compound & symmetry & case & theory & remark & result \\
\hline
MgCdZn4Se2Te4 & C222, no. 21 & applied [100]–[010] shear of +1.2% & DFT (PBEsol) & - & lowest optical phonon at the zone centre (negative if imaginary) 40.13 cm⁻¹ \\
NbIrPb & F-43m, no. 216 & - & rSCAN & - & computed smallest direct gap 1.424 eV \\
Ti7In & Fm-3m & - & DFT (PBEsol) & - & longitudinal speed of sound in a polycrystal 5.739 km/s; transverse speed of sound in a polycrystal 2.934 km/s; elastic Debye temperature 379.8 K \\
CsK2RhCl6 & R-3 & at 6 GPa & r2SCAN meta-GGA & - & volume 24 Å³ per atom \\
Mn2FeSi & F-43m & on the lattice of Mn2FeGe & HSE06 hybrid DFT & - & density of states within about 0.2 eV of the Fermi level 0.460 states/eV per atom; spin polarisation near the Fermi level -59.16 %; largest spin moment on one atom 4.198 μB \\
LiYLuF7 & Amm2, no. 38 & - & r2SCAN meta-GGA & without LO-TO splitting & top optical phonon 534 cm⁻¹ \\
RbLiCl2 & P4/nmm & - & PBEsol+D3(BJ) & - & computed band gap 4.8 eV \\
Ca2BeN2 & I4/mmm, no. 139 & - & DFT (PBEsol) & - & volume 14 Å³ per atom \\
PbGeSi4 & P3m1, no. 156 & - & HSE06 hybrid DFT & - & elastic constant C33 159.5 GPa; elastic constant C44 43.47 GPa; Poisson's ratio (Hill average) 0.242; longitudinal speed of sound in a polycrystal 5.343 km/s; transverse speed of sound in a polycrystal 3.117 km/s; elastic Debye temperature 360.2 K \\
HfSeTe & P3m1, no. 156 & +1% equibiaxial strain in (0001) & DFT-LDA & - & computed band gap 0.0 eV \\
NiCu2Zn & P4/mmm, no. 123 & - & DFT (PBEsol) & - & elastic constant C33 228.5 GPa; elastic constant C44 105.9 GPa; Poisson's ratio (Hill average) 0.311; longitudinal speed of sound in a polycrystal 5.398 km/s; transverse speed of sound in a polycrystal 2.827 km/s; elastic Debye temperature 417.9 K \\
ordered W0.75Mo0.25S0.75Se1.25 & P3m1, no. 156 & (0001) biaxial strain, ε∥ = +2%, ε⊥ = 0 & PET-OMAD-S+D3(BJ) (machine-learned potential) & - & lowest optical phonon at the zone centre (negative if imaginary) 19.97 cm⁻¹ \\
Al3GaP4 & Amm2 & - & HSE06 hybrid DFT & - & computed band gap 2.0 eV \\
B5N2P2As & R3m, no. 160 & - & DFT (PBEsol) & without LO-TO splitting & top optical phonon 1088 cm⁻¹ \\
Cd2SiTe4 & I-42m, no. 121 & - & HLE17 & - & mean electron mass 0.23 electron masses \\
Ba2AuCu2 & R-3m, no. 166 & - & PET-MAD-S 1.6 (machine-learned potential) & - & volume 33 Å³ per atom \\